Relaxed structures from a DFT study of interstitial H in amorphous In-Hf oxide (In:Hf = 5:1)

They can include metastable forms and reference structures, such as a clean host or a free molecule. Learned potentials proposed many of the starting structures, and made any amorphous part.

A periodic cell (HHf10In50O95, charge +1), relaxed in r2SCAN:
156
Lattice="12.6233 0 0 0 12.6233 0 0 0 12.6233" pbc="T T T"
O 3.015 0.13 0.084
O 11.818 7.241 0.106
O 9.909 5.282 0.215
In 7.52 8.863 0.162
O 2.41 4.143 0.256
O 3.436 7.091 0.26
O 3.954 10.079 0.267
In 7.847 5.581 0.44
In 1.378 7.001 0.5
O 10.805 10.262 0.485
In 11.596 12.275 0.458
In 10.211 3.031 0.613
In 3.117 2.219 0.651
O 5.692 5.011 0.84
Hf 6.184 2.922 0.934
In 7.736 12.204 1.049
In 2.143 10.954 1.094
O 1.107 1.831 1.157
In 0.573 3.879 1.229
O 8.275 3.148 1.317
O 1.109 9.027 1.336
O 9.073 7.828 1.36
O 8.182 10.298 1.637
O 6.135 8.117 1.733
O 10.982 1.19 1.777
In 4.692 6.501 1.808
O 5.701 11.723 1.762
O 4.678 1.767 1.894
In 10.529 6.284 2.018
O 0.417 11.616 2.139
O 11.306 4.046 2.207
O 1.038 5.771 2.173
Hf 9.929 9.443 2.267
In 4.93 9.778 2.297
O 8.298 5.752 2.536
O 3.316 10.94 2.937
O 8.238 0.149 2.961
In 0.507 0.873 2.969
O 6.302 3.331 2.976
O 11.326 8.014 2.985
In 4.433 0.206 3.245
In 0.327 9.509 3.239
O 3.431 7.355 3.269
In 8.22 3.9 3.444
In 7.452 7.431 3.536
O 10.968 10.61 3.576
In 10.066 0.679 3.667
O 0.643 2.813 3.835
O 2.42 0.727 3.987
O 3.107 4.273 3.972
Hf 1.977 6.024 3.997
O 5.713 6.15 3.964
O 8.613 9.162 3.991
O 10.498 5.626 4.155
O 5.694 9.147 4.234
In 7.745 11.151 4.192
Hf 11.579 3.924 4.314
O 9.708 2.696 4.36
In 5.24 4.053 4.586
O 11.863 0.407 4.722
O 1.005 7.855 4.719
O 5.884 12.196 4.67
Hf 2.367 2.635 4.997
O 0.419 5.182 4.965
O 4.374 2.147 5.08
In 11.662 7.057 5.141
Hf 4.595 7.521 5.074
O 0.651 10.41 5.142
O 9.444 12.008 5.337
O 7.459 4.059 5.468
O 3.093 6.347 5.719
O 7.914 6.926 5.654
Hf 11.161 10.857 5.67
In 1.891 11.961 5.667
O 10.863 8.822 5.895
In 5.336 10.556 5.958
O 3.886 9.094 6.239
O 7.43 10.462 6.221
O 11.415 3.326 6.269
In 8.682 8.773 6.293
O 1.42 1.236 6.387
O 3.837 12.095 6.387
In 5.365 0.97 6.462
In 8.876 2.735 6.462
In 1.774 8.788 6.565
O 5.191 4.525 6.714
In 11.85 1.268 6.773
O 2.201 3.599 6.838
Hf 6.941 5.572 6.916
O 5.548 7.106 6.864
O 7.301 1.29 7.033
O 11.831 6.229 7.111
O 12.156 11.835 7.192
In 8.577 12.154 7.392
In 0.176 4.374 7.54
O 9.851 10.425 7.467
O 9.891 1.262 7.552
In 3.406 5.303 7.603
O 2.173 10.711 7.569
O 8.725 4.41 7.79
O 5.683 11.548 7.927
O 2.689 7.493 8.091
O 9.199 7.681 8.109
O 0.3 8.915 8.124
O 4.089 1.336 8.245
In 2.065 1.91 8.322
In 10.248 5.837 8.34
In 4.676 8.238 8.449
O 0.031 2.288 8.518
In 10.887 8.869 8.544
H 7.04 1.851 8.558
Hf 3.725 11.727 8.569
O 1.645 5.182 8.848
In 0.483 10.958 8.833
O 6.634 8.89 8.942
O 6.833 5.734 9.029
O 1.874 12.462 9.399
O 6.923 2.232 9.489
O 11.517 4.537 9.473
In 1.058 7.221 9.453
O 4.11 9.996 9.65
O 8.277 11.952 9.6
O 4.182 4.318 9.744
O 11.565 7.269 9.85
In 6.406 10.773 9.769
In 8.179 4.106 9.872
In 7.906 7.497 9.862
In 4.751 2.153 10.094
O 11.485 10.262 10.134
In 11.52 2.572 10.26
O 9.35 5.857 10.312
O 4.417 7.169 10.255
O 4.87 12.548 10.347
O 2.325 2.302 10.447
In 2.29 4.408 10.796
In 8.141 1.045 10.886
O 9.484 2.646 10.905
In 5.495 5.537 10.944
In 9.626 10.834 10.969
O 1.509 8.553 11.074
O 8.822 8.992 11.055
In 1.436 0.511 11.332
O 12.009 0.858 11.317
Hf 11.293 5.783 11.315
O 0.87 5.865 11.31
In 3.592 8.661 11.421
O 7.036 4.157 11.595
O 6.966 7.028 11.777
O 6.672 10.698 11.861
In 12.379 9.282 12.043
O 4.758 2.716 12.054
O 11.885 3.768 12.079
O 0.713 11.25 12.088
O 9.381 12.473 12.222
In 4.974 11.985 12.367
O 6.801 1.065 12.522

A periodic cell (HHf10In50O95, charge +1), relaxed in HSE06:
156
Lattice="12.6233 0 0 0 12.6233 0 0 0 12.6233" pbc="T T T"
O 11.844 7.302 0.031
O 3.003 0.136 0.089
In 7.524 8.852 0.146
O 2.42 4.113 0.221
O 9.913 5.316 0.239
O 3.426 7.114 0.255
O 3.928 10.079 0.262
In 7.834 5.557 0.439
In 1.372 7.033 0.469
O 10.828 10.285 0.477
In 11.609 12.295 0.48
In 3.119 2.211 0.667
In 10.219 3.059 0.67
O 5.727 4.981 0.929
Hf 6.18 2.91 0.973
In 7.739 12.186 1.032
In 2.127 10.961 1.105
O 1.132 1.891 1.248
In 0.588 3.912 1.203
O 8.275 3.223 1.322
O 9.081 7.832 1.345
O 1.104 9.047 1.36
O 8.205 10.286 1.567
O 6.122 8.127 1.723
O 5.701 11.717 1.734
O 10.94 1.217 1.77
In 4.695 6.511 1.766
O 4.662 1.774 1.933
O 1.095 5.78 2.121
In 10.457 6.266 2.071
O 0.41 11.681 2.107
O 11.338 4.073 2.225
Hf 9.932 9.434 2.239
In 4.932 9.784 2.281
O 8.264 5.786 2.548
O 8.267 0.099 2.94
O 3.33 10.949 2.91
In 0.524 0.888 3.005
O 6.325 3.275 3.034
O 11.312 7.972 2.97
In 4.436 0.187 3.234
O 3.455 7.33 3.25
In 0.318 9.464 3.255
In 8.201 3.952 3.477
In 7.42 7.463 3.547
O 11.017 10.552 3.564
In 10.049 0.718 3.669
O 0.629 2.794 3.919
O 2.436 0.715 4.018
O 3.093 4.265 4.001
Hf 1.98 6.023 3.967
O 5.723 6.144 4.006
O 8.598 9.187 3.957
O 10.442 5.607 4.189
O 5.685 9.139 4.218
In 7.751 11.162 4.209
Hf 11.569 3.923 4.334
O 9.674 2.713 4.374
In 5.226 4.052 4.591
O 11.837 0.408 4.709
O 0.999 7.866 4.712
O 5.875 12.177 4.659
O 0.381 5.232 4.878
Hf 2.365 2.622 5.03
O 4.375 2.168 5.139
In 11.655 7.036 5.137
Hf 4.588 7.521 5.065
O 0.671 10.426 5.127
O 9.452 11.991 5.313
O 7.45 4.078 5.497
Hf 11.173 10.852 5.641
O 3.065 6.37 5.703
O 7.898 6.966 5.658
In 1.916 11.952 5.682
O 10.865 8.808 5.879
In 5.343 10.549 5.958
O 3.88 9.106 6.212
O 7.432 10.457 6.218
O 11.456 3.313 6.28
In 8.7 8.783 6.287
O 1.423 1.212 6.412
O 3.857 12.086 6.4
In 5.357 0.963 6.475
In 8.833 2.735 6.474
In 1.784 8.783 6.556
O 5.164 4.57 6.71
In 11.851 1.266 6.767
O 2.162 3.595 6.856
Hf 6.925 5.601 6.907
O 5.533 7.133 6.865
O 7.29 1.263 7.031
O 11.816 6.172 7.09
O 12.143 11.836 7.177
O 9.858 10.416 7.445
In 8.6 12.15 7.382
O 9.882 1.258 7.492
In 0.153 4.343 7.607
In 3.364 5.315 7.557
O 2.177 10.709 7.558
O 8.726 4.409 7.803
O 5.679 11.507 7.943
O 2.687 7.495 8.083
O 9.216 7.687 8.109
O 0.306 8.914 8.105
O 4.083 1.325 8.263
In 2.057 1.891 8.334
In 10.252 5.838 8.345
O 0.019 2.26 8.548
In 4.674 8.237 8.456
In 10.902 8.865 8.523
H 7.026 1.836 8.59
Hf 3.735 11.718 8.581
In 0.479 10.954 8.791
O 1.657 5.189 8.851
O 6.852 5.755 9.014
O 6.627 8.87 8.97
O 1.861 12.439 9.391
O 6.916 2.22 9.509
O 11.512 4.523 9.486
In 1.067 7.22 9.454
O 8.287 11.949 9.592
O 4.099 9.981 9.65
O 4.192 4.295 9.769
O 11.577 7.244 9.799
In 6.429 10.757 9.764
In 8.203 4.101 9.876
In 7.934 7.506 9.864
In 4.743 2.145 10.116
O 11.49 10.262 10.107
In 11.528 2.574 10.301
O 9.359 5.86 10.31
O 4.41 7.174 10.252
O 2.323 2.291 10.437
O 4.85 12.541 10.358
In 2.308 4.402 10.788
In 5.536 5.557 10.835
In 8.149 1.037 10.89
O 9.483 2.634 10.87
O 8.812 9.015 11.043
In 9.646 10.834 10.962
O 1.515 8.535 11.078
In 1.456 0.484 11.313
O 0.874 5.844 11.308
Hf 11.302 5.804 11.319
O 12.053 0.888 11.374
In 3.591 8.665 11.415
O 7.018 4.198 11.562
O 6.979 7.022 11.775
O 6.639 10.682 11.842
In 12.392 9.314 12.03
O 4.776 2.659 12.085
O 11.857 3.78 12.103
O 0.727 11.245 12.082
O 9.385 12.46 12.197
In 4.95 11.953 12.355
O 6.854 1.083 12.547

A periodic cell (HHf10In50O95, charge +1), relaxed in r2SCAN:
156
Lattice="12.6233 0 0 0 12.6233 0 0 0 12.6233" pbc="T T T"
O 3.027 0.148 0.102
In 7.439 8.895 0.097
O 9.966 5.314 0.24
O 2.423 4.166 0.288
O 3.402 7.128 0.293
H 9.907 7.873 0.259
O 3.966 10.103 0.269
In 7.879 5.554 0.439
In 1.349 7.013 0.495
O 10.83 10.275 0.528
In 11.59 12.283 0.479
In 10.2 3.009 0.59
In 3.137 2.239 0.654
O 5.646 5.031 0.797
Hf 6.204 2.931 0.942
O 9.277 7.852 1.004
In 7.76 12.145 1.017
In 2.148 10.968 1.099
O 1.127 1.833 1.189
In 0.568 3.864 1.226
O 1.096 9.028 1.338
O 8.294 3.308 1.356
O 8.199 10.211 1.587
O 6.128 8.124 1.699
O 5.718 11.716 1.748
O 10.955 1.197 1.79
In 4.674 6.502 1.815
O 4.69 1.8 1.929
O 0.934 5.788 2.148
In 10.567 6.163 2.099
O 0.425 11.628 2.141
O 11.299 4.006 2.228
Hf 9.963 9.472 2.32
In 4.939 9.785 2.3
O 8.305 5.952 2.517
O 8.279 0.066 2.931
O 3.317 10.936 2.92
In 0.516 0.864 2.998
O 6.337 3.414 2.968
O 11.246 7.947 2.96
In 4.429 0.197 3.226
O 3.362 7.326 3.247
In 0.364 9.472 3.258
In 8.238 4.063 3.486
In 7.319 7.503 3.631
O 11.047 10.558 3.575
In 10.036 0.718 3.699
O 0.647 2.791 3.878
O 5.64 6.155 3.94
O 8.633 9.155 3.94
O 2.435 0.71 4.015
O 3.072 4.262 3.987
Hf 1.928 5.994 3.969
O 10.402 5.536 4.209
O 5.745 9.067 4.211
In 7.723 11.159 4.224
O 9.652 2.714 4.393
Hf 11.562 3.854 4.35
In 5.232 4.054 4.585
O 5.824 12.098 4.627
O 11.844 0.409 4.733
O 0.932 7.84 4.678
O 0.342 5.198 4.908
Hf 2.375 2.609 5.037
O 4.386 2.163 5.127
In 11.61 7.007 5.149
Hf 4.487 7.523 5.07
O 0.666 10.406 5.163
O 9.473 11.941 5.316
O 7.406 4.121 5.477
O 2.99 6.352 5.723
O 7.88 6.956 5.678
Hf 11.181 10.839 5.688
In 1.929 11.935 5.694
O 3.677 9.213 5.832
O 10.85 8.801 5.883
In 5.297 10.52 5.958
O 7.402 10.417 6.21
O 11.46 3.293 6.293
In 8.689 8.777 6.327
O 1.435 1.211 6.421
O 3.85 12.111 6.434
In 5.383 0.965 6.506
In 8.779 2.708 6.482
In 1.743 8.782 6.538
O 7.384 1.121 6.605
O 5.152 4.61 6.707
In 11.849 1.246 6.808
O 5.493 7.222 6.846
O 2.184 3.597 6.865
Hf 6.907 5.62 6.936
O 11.817 6.186 7.104
O 12.16 11.809 7.217
In 8.585 12.159 7.383
O 9.849 10.405 7.475
O 9.882 1.268 7.567
In 0.173 4.346 7.59
In 3.375 5.324 7.605
O 2.214 10.682 7.612
O 8.688 4.421 7.768
O 5.69 11.514 7.917
O 2.75 7.546 8.085
O 9.206 7.656 8.115
O 0.299 8.9 8.107
O 4.114 1.345 8.279
In 10.234 5.796 8.338
In 2.084 1.902 8.366
O 0.036 2.253 8.546
In 4.74 8.179 8.577
In 10.89 8.848 8.555
Hf 3.744 11.731 8.602
O 1.649 5.223 8.858
In 0.516 10.941 8.851
O 6.802 5.77 9.026
O 6.673 8.879 9.009
In 1.075 7.242 9.443
O 1.895 12.458 9.428
O 6.982 2.258 9.542
O 11.53 4.51 9.471
O 8.289 11.935 9.576
O 4.147 9.984 9.674
O 4.192 4.324 9.775
O 11.569 7.223 9.8
In 6.424 10.793 9.763
In 8.116 4.044 9.85
In 7.944 7.457 9.884
In 4.934 2.189 10.062
O 11.502 10.255 10.131
In 11.522 2.549 10.281
O 9.345 5.794 10.316
O 4.398 7.14 10.344
O 4.921 12.54 10.35
O 2.253 2.329 10.477
In 8.111 1.072 10.849
In 2.305 4.411 10.816
In 9.628 10.848 10.927
O 9.52 2.648 10.996
In 5.474 5.512 11.049
O 1.512 8.588 11.038
O 8.867 8.981 11.057
Hf 11.316 5.759 11.293
O 0.879 5.875 11.32
In 1.441 0.533 11.353
O 12.01 0.846 11.351
In 3.575 8.68 11.451
O 7.058 4.171 11.639
O 6.992 7.023 11.791
O 6.692 10.733 11.856
In 12.399 9.331 12.03
O 4.777 2.699 12.054
O 11.909 3.769 12.086
O 0.737 11.261 12.092
O 9.375 12.464 12.19
In 4.98 12.017 12.371
O 6.851 1.094 12.591
O 11.783 7.324 12.618

A periodic cell (HHf10In50O95, charge +1), relaxed in HSE06:
156
Lattice="12.6233 0 0 0 12.6233 0 0 0 12.6233" pbc="T T T"
O 3.011 0.153 0.104
In 7.459 8.891 0.076
O 2.437 4.136 0.259
O 9.972 5.344 0.256
O 3.39 7.153 0.3
H 9.985 7.833 0.294
O 3.933 10.103 0.262
In 7.879 5.543 0.442
In 1.34 7.047 0.467
O 10.855 10.296 0.536
In 11.594 12.3 0.496
In 10.201 3.029 0.619
In 3.141 2.229 0.673
O 5.651 5.033 0.807
Hf 6.205 2.927 0.955
O 9.31 7.86 0.998
In 7.762 12.131 0.999
In 2.124 10.97 1.107
In 0.582 3.897 1.202
O 1.151 1.891 1.269
O 8.298 3.366 1.367
O 1.083 9.044 1.366
O 8.218 10.202 1.534
O 6.119 8.142 1.682
O 5.717 11.714 1.71
O 10.902 1.223 1.768
In 4.679 6.521 1.789
O 4.685 1.804 1.958
O 0.994 5.798 2.105
In 10.509 6.14 2.147
O 0.414 11.7 2.104
O 11.325 4.031 2.239
Hf 9.967 9.463 2.296
In 4.943 9.795 2.279
O 8.279 5.972 2.524
O 8.311 0.013 2.912
O 3.331 10.948 2.889
In 0.54 0.882 3.028
O 6.34 3.414 2.989
O 11.231 7.912 2.958
In 4.433 0.181 3.209
O 3.379 7.312 3.241
In 0.355 9.427 3.279
In 8.218 4.092 3.51
In 7.305 7.524 3.635
O 11.086 10.511 3.569
In 10.025 0.742 3.688
O 0.64 2.779 3.948
Hf 1.929 5.997 3.947
O 8.619 9.173 3.91
O 2.454 0.704 4.042
O 3.061 4.263 4.021
O 5.646 6.16 3.955
O 10.351 5.517 4.237
O 5.73 9.066 4.193
In 7.731 11.161 4.233
O 9.624 2.72 4.401
Hf 11.551 3.85 4.362
In 5.22 4.062 4.588
O 5.821 12.079 4.603
O 11.823 0.417 4.714
O 0.926 7.846 4.689
O 0.303 5.238 4.83
Hf 2.374 2.603 5.067
Hf 4.488 7.53 5.06
O 4.39 2.193 5.177
In 11.598 6.99 5.151
O 0.683 10.42 5.151
O 9.479 11.93 5.297
O 7.388 4.13 5.496
O 2.968 6.381 5.711
O 7.859 6.985 5.685
Hf 11.186 10.832 5.663
In 1.948 11.932 5.706
O 3.689 9.221 5.836
O 10.844 8.786 5.876
In 5.303 10.524 5.953
O 7.403 10.411 6.202
O 11.499 3.287 6.297
In 8.695 8.78 6.331
O 1.438 1.193 6.443
O 3.866 12.111 6.443
In 5.365 0.973 6.524
In 8.734 2.702 6.486
In 1.761 8.78 6.537
O 7.358 1.104 6.628
O 5.123 4.647 6.708
In 11.846 1.248 6.796
O 2.155 3.594 6.886
Hf 6.888 5.638 6.94
O 5.479 7.238 6.852
O 11.797 6.134 7.087
O 12.143 11.814 7.198
In 8.603 12.156 7.368
O 9.87 1.265 7.505
O 9.853 10.396 7.461
In 0.158 4.321 7.64
In 3.333 5.344 7.558
O 2.213 10.687 7.598
O 8.682 4.409 7.778
O 5.678 11.469 7.927
O 2.749 7.543 8.09
O 9.22 7.655 8.115
O 0.31 8.9 8.094
O 4.108 1.34 8.304
In 10.23 5.785 8.337
In 2.071 1.884 8.379
In 10.907 8.835 8.532
O 0.017 2.228 8.564
In 4.741 8.172 8.59
Hf 3.752 11.72 8.613
In 0.506 10.945 8.807
O 1.662 5.226 8.864
O 6.813 5.779 9.026
O 6.667 8.864 9.03
In 1.082 7.238 9.449
O 1.882 12.436 9.42
O 11.527 4.498 9.483
O 6.99 2.257 9.573
O 8.29 11.939 9.559
O 4.13 9.966 9.676
O 4.211 4.301 9.836
O 11.583 7.204 9.759
In 6.441 10.779 9.756
In 8.128 4.038 9.86
In 7.959 7.458 9.882
In 4.947 2.187 10.079
O 11.504 10.256 10.1
In 11.541 2.552 10.318
O 9.354 5.792 10.307
O 4.417 7.148 10.358
O 4.913 12.526 10.355
O 2.215 2.324 10.467
In 2.317 4.401 10.814
In 8.127 1.072 10.859
In 9.636 10.851 10.888
O 9.533 2.643 10.995
In 5.5 5.522 11.027
O 8.858 9.003 11.031
O 1.512 8.555 11.061
In 1.454 0.507 11.337
Hf 11.323 5.772 11.291
O 0.877 5.855 11.325
O 12.044 0.867 11.399
In 3.571 8.679 11.449
O 7.058 4.188 11.63
O 7.023 7.02 11.794
O 6.663 10.714 11.839
In 12.397 9.36 12.012
O 4.793 2.628 12.079
O 11.89 3.78 12.105
O 0.751 11.25 12.081
O 9.372 12.437 12.157
In 4.947 11.975 12.354
O 6.921 1.125 12.621
O 11.786 7.374 12.556

A periodic cell (HHf10In50O95, charge +1), relaxed in r2SCAN:
156
Lattice="12.6233 0 0 0 12.6233 0 0 0 12.6233" pbc="T T T"
O 3.022 0.121 0.065
O 11.816 7.223 0.125
O 9.906 5.28 0.217
In 7.512 8.869 0.156
O 2.413 4.157 0.258
O 3.429 7.101 0.265
O 3.968 10.081 0.261
In 7.844 5.593 0.44
In 11.591 12.271 0.438
In 1.377 6.982 0.514
O 10.803 10.26 0.479
In 3.119 2.219 0.599
In 10.199 3.024 0.583
Hf 6.175 2.926 0.916
O 5.687 5.012 0.863
In 7.743 12.224 1.048
O 1.114 1.818 1.134
In 2.155 10.953 1.083
In 0.576 3.867 1.222
O 8.266 3.114 1.308
O 1.118 9.019 1.325
O 9.055 7.827 1.383
O 8.183 10.309 1.612
O 6.136 8.12 1.743
O 10.995 1.172 1.767
In 4.688 6.508 1.808
O 5.711 11.73 1.773
O 4.664 1.769 1.866
In 10.549 6.302 1.998
O 0.427 11.594 2.144
O 11.306 4.024 2.188
O 1.025 5.76 2.198
Hf 9.919 9.459 2.266
In 4.938 9.787 2.294
O 8.313 5.725 2.534
In 0.518 0.864 2.949
O 3.322 10.949 2.929
O 8.241 0.147 2.97
O 6.293 3.307 2.974
O 11.333 8.051 2.971
In 4.434 0.219 3.239
In 0.326 9.52 3.221
O 3.432 7.343 3.281
In 8.218 3.859 3.414
In 7.478 7.411 3.52
O 10.931 10.658 3.565
In 10.088 0.646 3.652
O 0.649 2.804 3.815
O 2.417 0.726 3.991
O 3.115 4.271 3.975
Hf 1.982 6.016 4.017
O 5.728 6.154 3.972
O 8.594 9.172 3.985
O 10.552 5.644 4.119
O 5.677 9.172 4.244
In 7.738 11.158 4.203
O 9.74 2.686 4.312
Hf 11.593 3.922 4.278
In 5.244 4.055 4.576
O 11.88 0.404 4.722
O 1.009 7.84 4.732
O 5.885 12.229 4.7
Hf 2.362 2.637 4.996
O 0.448 5.135 5.012
O 4.371 2.147 5.069
In 11.672 7.061 5.148
Hf 4.607 7.522 5.077
O 0.637 10.399 5.131
O 9.439 12.017 5.353
O 7.506 4.042 5.459
O 7.938 6.916 5.641
O 3.111 6.341 5.73
Hf 11.163 10.848 5.663
In 1.858 11.962 5.669
O 10.849 8.824 5.853
In 5.333 10.558 5.962
O 7.437 10.468 6.237
O 11.357 3.332 6.255
In 8.685 8.765 6.287
O 3.897 9.082 6.269
O 1.422 1.243 6.394
In 9.015 2.824 6.431
O 3.803 12.075 6.384
In 5.301 0.957 6.466
In 1.777 8.776 6.578
O 5.211 4.514 6.698
In 11.855 1.262 6.766
O 2.213 3.593 6.842
Hf 6.956 5.563 6.907
O 5.571 7.104 6.858
O 7.265 1.33 7.07
O 11.816 6.233 7.111
O 12.157 11.834 7.188
In 8.617 12.12 7.405
O 9.87 1.262 7.519
In 0.176 4.385 7.51
O 9.876 10.406 7.464
In 3.419 5.287 7.613
O 2.154 10.699 7.572
O 8.738 4.434 7.785
O 5.672 11.575 7.907
H 7.156 1.675 8.034
O 2.687 7.487 8.097
O 9.195 7.684 8.113
O 0.281 8.904 8.12
O 4.082 1.341 8.251
In 2.061 1.927 8.345
In 10.247 5.843 8.362
In 4.678 8.231 8.442
O 0.013 2.303 8.489
In 10.876 8.866 8.58
Hf 3.708 11.722 8.573
O 1.637 5.179 8.838
In 0.472 10.949 8.838
O 6.63 8.895 8.945
O 6.827 5.73 9.021
O 1.868 12.463 9.392
O 6.981 2.238 9.48
O 11.527 4.543 9.474
In 1.054 7.215 9.456
O 4.106 9.996 9.637
O 8.282 11.934 9.577
O 4.179 4.317 9.714
In 6.393 10.785 9.756
In 8.147 4.062 9.863
O 11.558 7.268 9.868
In 7.898 7.488 9.862
In 4.898 2.163 10.047
O 11.478 10.268 10.145
In 11.536 2.578 10.261
O 9.335 5.833 10.316
O 4.411 7.169 10.255
O 4.889 12.537 10.333
O 2.248 2.317 10.459
In 8.117 1.064 10.849
In 2.29 4.407 10.789
O 9.51 2.648 10.943
In 5.493 5.536 10.93
In 9.605 10.832 10.978
O 1.504 8.572 11.055
O 8.836 8.973 11.056
In 1.43 0.51 11.329
O 12.001 0.846 11.295
Hf 11.287 5.768 11.316
O 0.877 5.876 11.309
In 3.585 8.663 11.418
O 7.031 4.181 11.617
O 6.954 7.037 11.779
O 6.678 10.697 11.848
O 4.756 2.729 12.014
In 12.382 9.275 12.048
O 11.897 3.773 12.076
O 0.711 11.25 12.091
O 9.364 12.486 12.203
In 4.991 11.999 12.363
O 6.778 1.056 12.516

A periodic cell (HHf10In50O95, charge +1), relaxed in HSE06:
156
Lattice="12.6233 0 0 0 12.6233 0 0 0 12.6233" pbc="T T T"
O 3.011 0.126 0.064
O 11.835 7.272 0.064
In 7.513 8.859 0.138
O 2.424 4.127 0.222
O 9.904 5.309 0.237
O 3.419 7.123 0.254
O 3.945 10.083 0.256
In 7.826 5.571 0.44
In 1.371 7.013 0.483
O 10.824 10.284 0.472
In 11.608 12.287 0.464
In 3.117 2.209 0.611
In 10.201 3.047 0.624
Hf 6.165 2.914 0.953
O 5.727 4.979 0.974
In 7.745 12.207 1.032
In 2.143 10.96 1.093
O 1.137 1.873 1.221
In 0.591 3.898 1.194
O 8.259 3.185 1.308
O 1.113 9.039 1.345
O 9.058 7.831 1.37
O 8.203 10.297 1.54
O 6.125 8.127 1.741
O 5.711 11.725 1.749
O 10.953 1.196 1.755
In 4.689 6.522 1.759
O 4.645 1.773 1.9
In 10.488 6.294 2.035
O 1.085 5.768 2.146
O 0.423 11.65 2.12
O 11.339 4.048 2.198
Hf 9.917 9.453 2.242
In 4.941 9.795 2.282
O 8.285 5.756 2.544
O 8.27 0.096 2.949
O 11.323 8.021 2.946
O 3.336 10.96 2.905
In 0.535 0.877 2.985
O 6.312 3.239 3.037
In 4.438 0.203 3.231
In 0.309 9.494 3.229
O 3.466 7.313 3.264
In 8.195 3.905 3.439
In 7.453 7.434 3.533
O 10.973 10.607 3.552
In 10.073 0.687 3.65
O 0.633 2.784 3.902
O 2.432 0.714 4.02
O 3.101 4.262 4.005
Hf 1.988 6.017 3.988
O 5.75 6.144 4.034
O 8.575 9.197 3.952
O 10.508 5.639 4.14
O 5.658 9.169 4.236
In 7.747 11.171 4.224
O 9.713 2.708 4.31
Hf 11.585 3.929 4.285
In 5.228 4.05 4.581
O 11.854 0.407 4.708
O 1.008 7.858 4.723
O 5.878 12.215 4.695
O 0.412 5.191 4.929
Hf 2.36 2.622 5.027
O 4.369 2.162 5.126
In 11.677 7.04 5.147
Hf 4.608 7.518 5.074
O 0.651 10.419 5.111
O 9.448 12.003 5.333
O 7.518 4.061 5.488
Hf 11.175 10.842 5.633
O 3.087 6.362 5.718
O 7.926 6.957 5.65
In 1.882 11.952 5.681
O 10.853 8.81 5.831
In 5.342 10.55 5.964
O 7.444 10.466 6.237
O 11.37 3.324 6.26
In 8.707 8.775 6.284
O 3.907 9.085 6.276
O 1.423 1.218 6.418
In 9.021 2.849 6.438
O 3.821 12.065 6.396
In 5.294 0.948 6.481
In 1.79 8.765 6.573
O 5.188 4.546 6.693
In 11.856 1.26 6.755
O 2.165 3.59 6.857
Hf 6.945 5.583 6.894
O 5.557 7.115 6.866
O 7.25 1.303 7.085
O 11.8 6.176 7.094
O 12.14 11.836 7.173
O 9.887 10.395 7.443
In 8.647 12.115 7.397
O 9.862 1.26 7.463
In 0.146 4.353 7.578
In 3.382 5.291 7.573
O 2.154 10.695 7.555
O 8.743 4.439 7.804
O 5.666 11.537 7.921
H 7.153 1.647 8.036
O 2.679 7.483 8.093
O 9.212 7.695 8.118
O 0.285 8.903 8.104
O 4.075 1.333 8.271
In 2.051 1.909 8.356
In 10.249 5.849 8.372
In 4.67 8.237 8.439
O 12.618 2.276 8.509
In 10.89 8.865 8.569
Hf 3.715 11.711 8.582
O 1.645 5.181 8.841
In 0.465 10.946 8.793
O 6.847 5.748 9.006
O 6.618 8.879 8.973
O 1.855 12.437 9.383
O 6.987 2.234 9.505
O 11.519 4.527 9.486
In 1.062 7.209 9.46
O 4.086 9.983 9.637
O 8.294 11.931 9.567
O 4.183 4.294 9.723
O 11.569 7.243 9.823
In 6.414 10.774 9.751
In 8.168 4.055 9.875
In 7.921 7.5 9.864
In 4.911 2.156 10.062
O 11.484 10.27 10.122
O 4.403 7.179 10.245
In 11.545 2.578 10.299
O 9.341 5.836 10.318
O 4.88 12.529 10.339
O 2.219 2.31 10.448
In 2.305 4.397 10.779
In 5.529 5.56 10.803
In 8.124 1.058 10.856
O 9.512 2.642 10.939
O 8.829 8.996 11.045
In 9.626 10.833 10.974
O 1.506 8.548 11.068
In 1.445 0.482 11.308
O 12.037 0.871 11.349
Hf 11.293 5.786 11.322
O 0.879 5.855 11.306
In 3.583 8.671 11.41
O 6.996 4.227 11.585
O 6.962 7.034 11.778
O 6.643 10.677 11.83
O 4.769 2.675 12.037
In 12.394 9.303 12.045
O 11.873 3.786 12.096
O 0.723 11.247 12.09
O 9.361 12.473 12.18
In 4.973 11.974 12.353
O 6.817 1.066 12.538
